rev-vdW-DF2 run on β-Si3N4(0001) surface terminated with 6.0 OH and 6.0 NH per nm², band of the rock of CH3 bonded to Si (mixed with the torsion of OH bonded to Si; the 3rd highest in wavenumber of 3 such; 3 modes per cell) at the reacting site after the step O-H* + SiMe3(NMe2) → O-SiMe3* + HNMe2, cell area 1.5 nm² (remark: not checked against measurements; the product may have lower forms; less sure, as it couples to atoms that were held) finished: IR intensity per cell from the dynamic dipole normal to the surface = 6.4 km/mol
rev-vdW-DF2 run on low-cristobalite SiO2(101) (single-silanol coverage: 4.9 nm⁻²), band of the rock of CH3 bonded to C (the lower in wavenumber of 2 such; one mode per cell) at the reacting site after the step O-H* + Hf(MeCp)2Me(OMe) → O-Hf(MeCp)Me(OMe)* + MeCpH, cell area 1.6 nm² (remark: not checked against measurements; the product may have lower forms) finished: IR intensity per cell from the dynamic dipole normal to the surface = 0.2 km/mol
PBEsol run on clean p(2×2)-reconstructed Ge(100) surface with asymmetric dimers, band of the C-H stretch of CH3 bonded to N (the lower in wavenumber of 2 such; one mode per cell) at the reacting site after the step Hf(NEtMe)4 → Hf(NEtMe)3* + NEtMe*, cell area 1.3 nm² (remark: not checked against measurements; another conformer than in r2SCAN+rVV10; the product may have lower forms) finished: IR intensity per cell from the dynamic dipole normal to the surface = 3.1 km/mol
PBEsol run on surface-hydroxylated α-Al2O3(0001) with bridge-bonded OH at an areal density of 15.3 nm⁻², band of the umbrella of CH3 bonded to Al (the higher in wavenumber of 2 such; 4 modes per cell) at the reacting site after the step O-SiMe3* + Al2Me6 → O-Al2Me5* + SiMe4 (earlier: SiMe3(NMe2) binds at O-H and loses NMe2 as HNMe2), cell area 1.4 nm² (remark: not checked against measurements; the product may have lower forms) finished: IR intensity per cell from the dynamic dipole normal to the surface = 51 km/mol
PBEsol run on Si(100)-(2×1), with one H on each dimer atom, band of the rock of CH3 bonded to N (the 2nd highest in wavenumber of 3 such; 2 modes per cell) at the reacting site after the step Si-H* + HfCp(NMe2)3 → Si-Hf(C5H5)(NMe2)2* + HNMe2, 1.2 nm² cell (remark: not checked against measurements; the product may have lower forms) finished: IR intensity per cell from the dynamic dipole normal to the surface = 2.0 km/mol
r2SCAN+rVV10 run on pristine Ru(0001), band of the rock of CH3 bonded to N (the 2nd highest in wavenumber of 3 such; one mode per cell) at the reacting site before the step NMe2* + H* → HNMe2 (earlier: HNMe2 dissociates at a bond to H), cell area 1.0 nm² (remark: not checked against measurements) finished: IR intensity per cell from the dynamic dipole normal to the surface = 0.0 km/mol
PBEsol run on pristine Mo(110), band of the O-H stretch of OH bonded to three Mo (one mode per cell) at the reacting site before the step OH* → O* + H* (earlier: OH is adsorbed alone), cell area 1.1 nm² (remark: not checked against measurements) finished: IR intensity per cell from the dynamic dipole normal to the surface = 43 km/mol
r2SCAN+rVV10 run on a-InGaZnO4 (6.9 OH/nm²), band of the bend of OH bonded to Al and In (the lower in wavenumber of 2 such; one mode per cell) at the reacting site after the step O-H* + O-AlCl2* → (O)2AlCl* + HCl (earlier: AlCl3 monomer binds at O-H and loses Cl as HCl), cell area 1.2 nm² (remark: not checked against measurements; one small patch, and a learned potential made the glass; other bonds also changed, which the equation doesn't show; the product may have lower forms; less sure, as it couples to atoms that were held) finished: IR intensity per cell from the dynamic dipole normal to the surface = 60 km/mol
r2SCAN+rVV10 run on aminated monoclinic HfO2(001), with 3.8 bridging NH2 and 3.8 bridging OH per nm², band of the Mo-O stretch of O bonded to Hf and Mo (mixed with the wag of NH2 bonded to two Hf; one mode per cell) at the reacting site after the step N-H* + MoO2Cl2 → N-MoO2Cl* + HCl, 1.1 nm² cell (remark: not checked against measurements; the product may have lower forms) finished: IR intensity per cell from the dynamic dipole normal to the surface = 1.7 km/mol
r2SCAN+rVV10 run on bare InAs(110), band of the umbrella of CH3 bonded to N (mixed with the antisymmetric deformation of CH3 bonded to Si; 2 modes per cell) at the reacting site after the step SiMe3(NMe2) → SiMe3* + NMe2*, 1.6 nm² cell (remark: not checked against measurements; the product may have lower forms) finished: IR intensity per cell from the dynamic dipole normal to the surface = 5.5 km/mol
rev-vdW-DF2 run on pristine Ir(111), band of the antisymmetric Ru-O stretch of O bonded to Ir and Ru (one mode per cell) at the reacting site after the step RuO4 → RuO3* + O*, cell area 1.0 nm² (remark: not checked against measurements; the product may have lower forms) finished: IR intensity per cell from the dynamic dipole normal to the surface = 0.0 km/mol